Simulation summary

With HSE06 hybrid DFT, we obtain for a Re_Hf center in monoclinic HfO2 (P21/c) (net spin moment: 3 μB for charge 0, 2 μB for charge -1) (remark: such barriers missed their lab check, and real ones can be far lower) a classical barrier to electron trapping by the defect in charge state 0, from configuration-coordinate curves of 0.02 eV and a Marcus activation energy for electron capture by the defect in charge state 0 of 0.02 eV.